First-principles data

Compound & System & Theory & Shortest bond from adsorbate N to surface Ru [Å] \\
\hline
HfCp(NMe2)3 adsorbed on bare Ru(0001) & coverage 0.99 per nm², intact & rev-vdW-DF2 & 2.21 \\